compound	symmetry	system	method	remark	result
magnesium zinc telluride MgZn5Te6	No. 156	-	DFT-HSE06	doubtful: it includes the strain energy of another functional's geometry	ΔE_f -0.7 eV per atom
Sr2Cs2PAs	No. 99	-2.25% (001) biaxial strain	DFT-HSE06	-	strain along the (001) plane normal 1.833 %